First-principles data

We ran HSE06 on r²SCAN+rVV10 geometries on monoclinic P21/c ZrO₂ with 12.5% cation-site Dy doping and 3.12% of O sites vacant for charge compensation (unstressed, disorder represented by a single Zr₂₈Dy₄O₆₂ quasirandom cell) (remark: not checked against measurements; a more distorted form of the stress-free polar phase is lower) and found that its energy relative to the polar Pca21 phase is -51.9 meV per formula unit.
When gadolinium and niobium co-doped tetragonal-phase ZrO₂ (P42/nmc), at 6.25% and 6.25% of cation sites, respectively (unstressed, disorder represented by a single Zr₂₈Gd₂Nb₂O₆₄ quasirandom cell) is calculated with HSE06 on r²SCAN+rVV10 geometries (remark: the same calculation in r2SCAN+rVV10 missed its lab check), the energy relative to the polar Pca21 phase is 11.1 meV per formula unit.
When the tetragonal (P42/nmc) phase of Hf₀.₅Zr₀.₅O₂ doped with Yb on 6.25% of cation sites, with 1.56% of the O sites vacant for charge compensation (unstressed, disorder represented by a single Hf₁₅Zr₁₅Yb₂O₆₃ quasirandom cell) is calculated with LDA (remark: the same calculation in r2SCAN+rVV10 missed its lab check), the energy relative to the polar Pca21 phase is 4.6 meV per formula unit.
When the tetragonal (P42/nmc) phase of HfO₂ doped with Dy on 6.25% of cation sites, with 1.56% of the O sites vacant for charge compensation (unstressed, disorder represented by a single Hf₃₀Dy₂O₆₃ quasirandom cell) is calculated with r²SCAN+rVV10 (remark: this method missed its lab check), the energy relative to the polar Pca21 phase is 40.4 meV per formula unit.
We ran PBEsol on monoclinic P21/c ZrO₂ with 3.12% cation-site Ni doping and 1.56% of O sites vacant for charge compensation (unstressed, disorder represented by a single Zr₃₁NiO₆₃ quasirandom cell) (remark: not checked against measurements) and found that its energy relative to the polar Pca21 phase is -45.1 meV per formula unit.
When tetragonal (P42/nmc) Hf0.5Zr0.5O2 with Sc on 12.5% of the cation sites and Nb on 12.5% of the cation sites (stress-free, one quasi-random Hf12Zr12Sc4Nb4O64 cell) is calculated with HSE06 on r²SCAN+rVV10 geometries (remark: the same calculation in r2SCAN+rVV10 missed its lab check), the energy relative to the polar Pca21 phase is 38.0 meV per formula unit.
We ran r²SCAN+rVV10 on Hf₀.₅Zr₀.₅O₂ (Pbcn, SG 60) with bismuth at 12.5% of cation sites, charge neutrality being kept by oxygen vacancies at 3.12% of oxygen sites (unstressed, disorder represented by a single Hf₁₄Zr₁₄Bi₄O₆₂ quasirandom cell) (remark: not checked against measurements) and found that its energy relative to the polar Pca21 phase is 54.4 meV per formula unit.
We ran PBEsol on yttrium and niobium co-doped tetragonal-phase Hf₀.₅Zr₀.₅O₂ (P42/nmc), at 12.5% and 12.5% of cation sites, respectively (unstressed, disorder represented by a single Hf₁₂Zr₁₂Y₄Nb₄O₆₄ quasirandom cell) (remark: the same calculation in r2SCAN+rVV10 missed its lab check) and found that its energy relative to the polar Pca21 phase is -4.5 meV per formula unit.
We ran HSE06 on r²SCAN+rVV10 geometries on the antipolar Pbca phase of Hf₀.₅Zr₀.₅O₂ with Y substituted on 12.5% of the cation sites and 3.12% of the O sites vacant for charge compensation (unstressed, disorder represented by a single Hf₁₄Zr₁₄Y₄O₆₂ quasirandom cell) (remark: not checked against measurements) and found that its energy relative to the polar Pca21 phase is 0.8 meV per formula unit.
When antipolar orthorhombic ZrO₂ (Pbca) with 3.12 cat.% Y, 3.12 cat.% Sc and charge-compensating oxygen vacancies (1.56% of O sites) (unstressed, disorder represented by a single Zr₃₀YScO₆₃ quasirandom cell) is calculated with r2SCAN (remark: not checked against measurements), the energy relative to the polar Pca21 phase is -6.1 meV per formula unit.
We ran r2SCAN on the tetragonal (P42/nmc) phase of HfO₂ doped with Sm on 6.25% of cation sites, with 1.56% of the O sites vacant for charge compensation (unstressed, disorder represented by a single Hf₃₀Sm₂O₆₃ quasirandom cell) (remark: the same calculation in r2SCAN+rVV10 missed its lab check; the tetragonal cell is distorted, and is tetragonal only on average) and found that its energy relative to the polar Pca21 phase is 41.9 meV per formula unit.
When monoclinic (P21/c) ZrO2 with Ca on 3.12% of the cation sites, compensating vacancies on 1.56% of the O sites and uncompensated vacancies on 1.56% of the O sites (stress-free, one quasi-random Zr31CaO62 cell) is calculated with LDA (remark: not checked against measurements), the energy relative to the polar Pca21 phase is -27.2 meV per formula unit.
When antipolar orthorhombic HfO₂ (Pbca) with 3.12% of the cations replaced by V and 1.56% of the anions by N (unstressed, disorder represented by a single Hf₃₁VO₆₃N quasirandom cell) is calculated with r2SCAN (remark: not checked against measurements), the energy relative to the polar Pca21 phase is -11.1 meV per formula unit.
We ran PBEsol on tetragonal (P42/nmc) ZrO2 with Sc on 6.25% of the cation sites, compensating vacancies on 1.56% of the O sites and uncompensated vacancies on 1.56% of the O sites (stress-free, one quasi-random Zr30Sc2O62 cell) (remark: the same calculation in r2SCAN+rVV10 missed its lab check) and found that its energy relative to the polar Pca21 phase is 5.8 meV per formula unit.
We ran r²SCAN+rVV10 on tetragonal (P42/nmc) ZrO₂ doped with 12.5 cation% Ge clustered on neighboring cation sites (σ = 0, Zr₂₈Ge₄O₆₄ supercell) (remark: this method missed its lab check) and found that its energy relative to the polar Pca21 phase is -6.9 meV per formula unit.
We ran LDA on cerium-substituted HfO₂ in the antipolar Pbca structure with a dopant cation fraction of 6.25% and plane-by-plane filling of contiguous cation planes normal to the polar cell's b axis (σ = 0, Hf₃₀Ce₂O₆₄ supercell) (remark: not checked against measurements) and found that its energy relative to the polar Pca21 phase is -15.3 meV per formula unit.
When monoclinic P21/c ZrO₂ with 18.8% cation-site Fe doping and 4.69% of O sites vacant for charge compensation (unstressed, disorder represented by a single Zr₂₆Fe₆O₆₁ quasirandom cell) is calculated with PBEsol (remark: not checked against measurements; an electronic state is unsure), the energy relative to the polar Pca21 phase is -66.4 meV per formula unit.
We ran LDA on antipolar orthorhombic (Pbca) HfO₂ co-doped with 3.12 cat.% Y and 3.12 cat.% Ta (unstressed, disorder represented by a single Hf₃₀YTaO₆₄ quasirandom cell) (remark: not checked against measurements) and found that its energy relative to the polar Pca21 phase is -18.9 meV per formula unit.
When (Y, Nb) co-doped monoclinic ZrO₂ (P21/c) with 12.5% Y and 12.5% Nb on the cation sites (unstressed, disorder represented by a single Zr₂₄Y₄Nb₄O₆₄ quasirandom cell) is calculated with HSE06 on r²SCAN+rVV10 geometries (remark: not checked against measurements), the energy relative to the polar Pca21 phase is -40.7 meV per formula unit.
We ran LDA on monoclinic (P21/c) ZrO2 (stress-free) (remark: not checked against measurements) and found that its energy relative to the polar Pca21 phase is -39.5 meV per formula unit.
When monoclinic P21/c HfO₂ with 6.25% cation-site Ba doping and 3.12% of O sites vacant for charge compensation (unstressed, disorder represented by a single Hf₃₀Ba₂O₆₂ quasirandom cell) is calculated with r²SCAN+rVV10 (remark: not checked against measurements), the energy relative to the polar Pca21 phase is 4.1 meV per formula unit.
We ran r2SCAN on the tetragonal (P42/nmc) phase of HfO₂ doped with Ca on 6.25% of cation sites, with 3.12% of the O sites vacant for charge compensation (unstressed, disorder represented by a single Hf₃₀Ca₂O₆₂ quasirandom cell) (remark: the same calculation in r2SCAN+rVV10 missed its lab check; the tetragonal cell is distorted, and is tetragonal only on average) and found that its energy relative to the polar Pca21 phase is -7.0 meV per formula unit.
When (La, Nb) co-doped monoclinic ZrO₂ (P21/c) with 12.5% La and 12.5% Nb on the cation sites (unstressed, disorder represented by a single Zr₂₄La₄Nb₄O₆₄ quasirandom cell) is calculated with PBEsol (remark: not checked against measurements; the polar phase is strongly distorted), the energy relative to the polar Pca21 phase is -2.1 meV per formula unit.
We ran LDA on tetragonal (P42/nmc) HfO2 with Sn on 18.8% of the cation sites (stress-free, one quasi-random Hf26Sn6O64 cell) (remark: the same calculation in r2SCAN+rVV10 missed its lab check; the tetragonal cell is distorted, and is tetragonal only on average) and found that its energy relative to the polar Pca21 phase is 51.6 meV per formula unit.